First-principles data

inward diffusion of F at the Al-terminated γ-TiAl(110) surface, indices of the four-atom cell, 1.5 F atoms/nm², from its most stable site up to 2.15 Å deep to that 2.15 to 5 Å deep by r2SCAN+rVV10 + harmonic transition-state theory on rescaled rev-vdW-DF2 geometries and vibrations (remark: not checked against measurements; the slab may have a lower magnetic state) -> log10 of the rate constant in s⁻¹ (200 °C) 5.2, log10 of the rate constant in s⁻¹ (300 °C) 6.6, log10 of the rate constant in s⁻¹ (400 °C) 7.5
gaseous MoI4, name: molybdenum tetraiodide by ωB97M-V//ωB97X-D3(BJ) -> change in the cation's energy on relaxing from the neutral's geometry -0.01 eV, change in the anion's energy on relaxing from the neutral's geometry -0.69 eV
R3m-phase InGaZnO4 doped on the Zn site at Sc/(Sc + Zn) = 25 at.% (3.1×10²¹ Sc atoms/cm³), periodically doped crystal, Ga and Zn segregated by layer, neutral dopants, cell held at the pristine r2SCAN size and shape, no spin-orbit interaction by TASK on r2SCAN geometries (remark: not checked against measurements) -> dopant scattering potential for electrons (rms matrix element times cell volume, between states 1.12 Å⁻¹ apart and 2.69 eV from the band edge) 14 eV Å³
a regular Si-N bond near the interface of nitrided SiO2 on Si(001), 1.5 Å into the amorphous SiO2 from interface 1, total charge 0, reaction: Si-N + H2 → Si-H + H-N by r2SCAN+rVV10 (remark: one path at one site in one model; may include a change elsewhere in the stack; the reactants have a lower arrangement; not checked against measurements) -> forward barrier 1.92 eV, reaction energy (final less initial state) 0.16 eV
the gas-phase abstraction Pt(CH3)2(cod) + CH3 → Pt(CH2)(CH3)(cod) + CH4, cod: 1,5-cyclooctadiene by transition-state theory with Eckart tunneling on ωB97M-V//ωB97X-D3(BJ) (remark: not checked against measurements) -> log10 of the reaction probability per collision (100 °C, high-pressure limit) -9.3, log10 of the reaction probability per collision (200 °C, high-pressure limit) -8.4, log10 of the reaction probability per collision (300 °C, high-pressure limit) -7.7, log10 of the reaction probability per collision (400 °C, high-pressure limit) -7.2
amorphous indium gallium zinc oxide with an atomic ratio of In:Ga:Zn = 5:1:3, O atom (bonded to 4 In at 2.16 to 2.24 Å), defect-free, melt-quenched sample 3 by r2SCAN with semicore states (remark: such values missed their lab check; a learned potential made the glass) -> quadrupole coupling C_Q of ¹⁷O 2.29 MHz
Al2Y (space group Fd-3m), Y vacancy by RPBE + defect scattering theory (remark: not checked against measurements) -> residual resistivity in the dilute limit 37.4 μΩ cm per at.%
gaseous Zr(NEtMe)4⁻, doublet, anion of: tetrakis(ethylmethylamido)zirconium (TEMAZ) by ωB97X-D3(BJ) (remark: more diffuse functions might bind the anion more; the ion is at best metastable) -> zero-point energy 11.864 eV
amorphous SiO2 film surface with an areal OH density of 4.1/nm², reaction O-H* + Ru(EtCp)2 → O-Ru(EtCp)* + EtCpH (Ru(EtCp)2 = bis(ethylcyclopentadienyl)ruthenium) at a full inhibitor layer of (3-aminopropyl)triethoxysilane (bound by APTES + H* → SiC7H18NO2* + C2H6O; 1.4 per nm²), less one molecule per cell,, A = 1.45 nm² per cell by r2SCAN+rVV10 (remark: one patch of a glass that a learned potential made; the slab has a lower form) -> Bader charge of the reacting O atom at the transition state -1.47 e, Bader charge of the reacting H atom at the transition state 0.48 e, Bader charge of the reacting Ru atom at the transition state 0.76 e, Bader charge of the reacting C atom at the transition state -0.21 e
amorphous Ga2O3, O atom (neighbours Ga at 1.83 Å (which has 3 O), Ga at 1.89 Å (3 O), Ga at 2.01 Å (6 O); 2.16 Å from the defect) at an O vacancy holding one H (charge 0; as H on metal; the missing O was bonded to 3 Ga; nearest metals Ga at 1.4 Å, Ga at 1.8 Å, Ga at 2.6 Å, Ga at 3.4 Å and Ga at 3.5 Å) by LAK on r2SCAN geometries (remark: a learned potential made the glass; this form is never the stable one in HSE06) -> net s spin on the atom (in its PAW sphere) 0.005 electrons, net p spin on the atom (in its PAW sphere) 0.069 electrons
wurtzite GaN, Cd–Si complex (Cd_Ga–Si_Ga), N↑ − N↓ equivalent to 1 μB at q = +1 and 0 μB at q = 0 by HSE06 + one-dimensional multiphonon theory (remark: such values missed their lab check badly, and real capture can be far faster) -> direct multiphonon capture cross-section at 300 K (hole capture at charge 0) 1.8e-16 cm², direct multiphonon capture cross-section at 150 K (hole capture at charge 0) 2.2e-16 cm², direct multiphonon capture cross-section at 450 K (hole capture at charge 0) 1.7e-16 cm², direct multiphonon capture coefficient at 300 K (hole capture at charge 0) 1.8e-09 cm³/s, activation energy of the capture cross-section near 300 K (hole capture at charge 0) 0.00 eV
CH3C(CH2)CH2 adsorbed on Mo/N-terminated β-Mo2N(001) by rev-vdW-DF2 -> shortest bond from adsorbate C to surface Mo 2.25 Å, longest C-C bond length within the adsorbate 1.51 Å
diamond cubic Si (space group Fd-3m), As–Zn complex (As_Si–Zn_Si), charge 0, spin 1/2, about Cs symmetry, nucleus: Si with 4 Si at 2.35 to 2.36 Å, 3.81 Å from the atom with the most spin, mean of 2 alike, the higher in isotropic coupling's size of 2 such by PBEsol on HSE06 geometries -> net spin on the atom (in its Voronoi cell) 0.016 electrons
diamond (C), Fe in an interstitial position (Fe_i), net charge +1, 1 unpaired e⁻, 1E20 defects/cc, free-carrier scattering omitted by PBEsol (partly with r2SCAN force constants) + T-matrix and Boltzmann transport (remark: the same calculation in r2SCAN missed its lab check on dopants that give free carriers; leaves out scattering by the defect's spin or reorientation; from a small supercell, whose images affect the defect strongly) -> lattice thermal conductivity at 300 K (with only the defect's force-constant change, as if it had no mass) 568 W/(m K)
cyclo[C(CHC)CH(O)CHCHCHCH](ads) on Ru(10-11) by rev-vdW-DF2 -> shortest bond from adsorbate C to surface Ru 2.03 Å, shortest bond from adsorbate O to surface Ru 2.11 Å, longest C-C bond length within the adsorbate 1.53 Å, C-O bond length within the adsorbate 1.45 Å
H-covered Ge(111) with one adatom bound to each topmost Ge, etch step (*Ge)GeF3 + HF(g) → *GeH + GeF4(g) (HF breaking the last Ge-Ge back bond; once the site has reacted with 2 HF), simulation cell of 1.25 nm² by transition-state theory on RPBE//r2SCAN+rVV10 (remark: r2SCAN+rVV10 missed its lab check on barriers; a barrierless path may exist; other bonds change too) -> log10 of the rate of crossing the barrier in s⁻¹ (from the gas at 1 Torr, per free site, 25 °C) -31.3, log10 of the rate of crossing the barrier in s⁻¹ (from the gas at 1 Torr, per free site, 250 °C) -16.7, log10 of the rate of crossing the barrier in s⁻¹ (from the gas at 1 Torr, per free site, 600 °C) -8.8
gas-phase reaction MoH2Cp2 → MoCp2 + H2 by r2SCAN-D4//ωB97M-V (remark: the same calculation in ωB97M-V missed its lab check on main-group barriers; a bond opens before this saddle, over an unknown barrier; the products need a change of spin) -> activation enthalpy at 298 K (one step) 155.5 kJ/mol
amorphous In-Zn oxide (In:Zn = 1:2), Zn atom (neighbours O at 1.89, 1.96 and 1.99 Å; H at 1.76 Å; nearest metal Zn at 2.86 Å; 1.76 Å from the defect) at an O vacancy holding one H (charge +1; as H on metal; the missing O was bonded to 1 In and 2 Zn; nearest metals Zn at 1.9 Å, In at 2.0 Å, Zn at 2.0 Å, In at 3.2 Å and Zn at 3.3 Å) by LAK on r2SCAN geometries (remark: such values missed their lab check; a learned potential made the glass) -> quadrupole coupling C_Q of ⁶⁷Zn 17.7 MHz, field-gradient asymmetry η 0.41
wurtzite AlN, Gd atom occupying an Al lattice site (Gd_Al), uncharged defects at 1E20/cm3, mean over crystal directions by PBEsol (partly with r2SCAN force constants) + T-matrix and Boltzmann transport (remark: the same calculation in r2SCAN missed its lab check) -> reduction of the lattice thermal conductivity at 300 K 67 %, added thermal resistivity at 300 K 6.4 m K/kW
gaseous SeCl(NMe2), name: chloro(dimethylamido)selenium by ωB97X-D3(BJ) -> Se-Cl distance 2.205 Å, Se-N distance 1.779 Å, Cl-Se-N angle 103 degrees
the reaction iPr-amd* → CH3CH(CH3)NC(CH3)NC(CH3)CH3* + H* on Co/Si-terminated CoSi(100), iPr-amd: N,N'-diisopropylacetamidinate by rev-vdW-DF2 (remark: not checked against measurements) -> reaction energy (each species adsorbed separately) 0.29 eV
C5Me5H adsorbed on hydroxylated α-Al2O3(0001), with 15.3 bridging OH per nm², adsorbed as the whole molecule, 0.73 per square nanometre by r2SCAN+rVV10 -> net Bader charge on the adsorbate 0.01 e, vacuum level shift on adsorption 0.05 eV
OH-covered a-HfO2 with 6.7 OH nm⁻², reaction O-H* + Ta(NMe2)5 → O-Ta(NMe2)4* + HNMe2 (first ligand exchange), A = 1.19 nm² per surface cell by rev-vdW-DF2//r2SCAN+rVV10 (remark: r2SCAN+rVV10 missed its lab check on barriers; a barrierless path may exist; one patch of a glass that a learned potential made) -> transition-state energy (relative to the separated reactants) -0.81 eV, reverse barrier (from the adsorbed products) 0.54 eV, overall barrier (largest rise from any state to a later one, desorption included) 0.27 eV
amorphous InGaZnO4, O atom (bonded to 2 In and 1 Ga; 3.43 Å from the defect) at interstitial H (charge -1; as a hydroxyl; nearest metals Ga at 2.4 Å, Zn at 2.6 Å, In at 2.8 Å, Ga at 3.1 Å and Zn at 3.3 Å) by r2SCAN (remark: not checked against measurements; a learned potential made the glass; metals trap two of the electrons, and in HSE06 such forms are almost never as stable as charge +1; includes a lasting rearrangement of the glass; without the cell's charged background, about 0.2 eV higher per unit of positive charge; with the core hole its sign may differ) -> initial-state O 1s binding-energy shift (relative to its element's mean in the defect-free film) -0.09 eV, initial-state O 1s binding-energy shift (relative to the same atom without the defect) -0.16 eV
SiHF(a) → SiF(a) + H(a) on the Mo(110) facet by r2SCAN+rVV10//rev-vdW-DF2 (remark: the same calculation in rev-vdW-DF2 missed its lab check) -> activation barrier from the adsorbed reactant 0.14 eV
H at an interstitial site in amorphous In-Ga oxide (In:Ga = 1:5 at. ratio), averaged over samples, EF at the CBM, relative to ½H2 by HSE06 (relaxed in HSE06) (remark: a learned potential made the glass; the activation energy is too high, to judge by measurements) -> lowest formation energy plus long-range migration barrier (charge +1) 0.88 eV
polar orthorhombic (Pca21) Hf0.5Zr0.5O2 with Y on 6.25% of the cation sites and compensating vacancies on 1.56% of the O sites, (111) film at +3% biaxial strain, one quasi-random Hf15Zr15Y2O63 cell, single domain, axis 1 the long one and 3 along the polarization as counted from fluorite by r2SCAN (remark: not checked against measurements; the polar phase is strongly distorted) -> elastic constant C44 69 GPa, elastic constant C55 3 GPa, elastic constant C66 64 GPa
the aqueous cleavage of the Si-Si bond of SiH(GeH3)(SiH3)-SiH3 (a cluster model of SiGe) by water, 3 further explicit waters, in pure water, direct path with no adduct by ωB97M-V/C-PCM//B3LYP-D4 (remark: this method missed its lab check) -> Gibbs energy barrier at 25 °C (largest rise from the reactants or any minimum reached first) 153.6 kJ/mol, log10 of the Eyring rate per bond in s⁻¹ (25 °C, in pure water) -14.1
one Y atom on free-standing monolayer h-BN with a four-atom hole (one B and its three neighbours) by r2SCAN+rVV10 (remark: this method missed its lab check) -> binding energy (at its deepest site, against the free atom, positive if bound) 2.83 eV, energy relative to the free atom (at the transition state for passing through) -2.78 eV, energy relative to bulk Y (at its deepest site) 1.50 eV, energy relative to bulk Y (at the transition state for passing through) 1.56 eV, energy relative to an adatom on the pristine sheet (at its deepest site) -2.22 eV, energy relative to an adatom on the pristine sheet (at the transition state for passing through) -2.16 eV
gaseous AlMe2(dmae), name: (2-dimethylaminoethoxo)dimethylaluminium by PBE0-D3(BJ)//ωB97X-D3(BJ) (remark: not checked against measurements) -> vertical ionization energy 8.26 eV, adiabatic ionization energy 7.84 eV
amorphous In-Ga-Zn oxide (In:Ga:Zn = 10:1:1), O atom (bonded to 2 In and 2 Ga; to 1 In and 2 Ga without the defect; 3.89 Å from the defect) at interstitial H (charge -1; as a hydroxyl; nearest metals In at 2.6 Å, Ga at 2.6 Å, Ga at 2.8 Å, In at 2.8 Å and In at 3.1 Å) by HSE06 on r2SCAN geometries (remark: such values missed their lab check; a learned potential made the glass; it may ionize in a larger cell; metals trap two of the electrons, and in HSE06 such forms are almost never as stable as charge +1; includes a lasting rearrangement of the glass) -> quadrupole coupling C_Q of ¹⁷O 3.30 MHz
the gas-phase reaction IrH(PF3)4 + NH3 → Ir(NH2)(PF3)4 + H2 by ωB97M-V//PBE0-D3(BJ) (remark: not checked against measurements; a species has a lower, rearranged form) -> reaction enthalpy at 298 K 130.3 kJ/mol, Gibbs energy of reaction at 298 K and 1 bar 138 kJ/mol, Gibbs energy of reaction at 500 K and 1 bar 143 kJ/mol, Gibbs energy of reaction at 700 K and 1 bar 146 kJ/mol